First-principles data

Sc3Mn2Co7 (R-3m) / r2SCAN+SOC / Mn orbital magnetic moment (spin quantization axis along c): 0.005 μB / μ_orb of Mn (spins ∥ a): 0.017 μB
Hf2AuAl (Amm2), 197Au Mössbauer spectrum / r²SCAN / quadrupole splitting (QS) at the Au site: 3.98 mm/s / main component Vzz of the EFG tensor at Au: 37.5 ×10²¹ V/m² / (Vxx − Vyy)/Vzz at the Au site: 0.05